- NbPtTa (space group Fmmm, #69): SevenNet-0 (machine-learned potential) mean atomic volume 18 Å³ per atom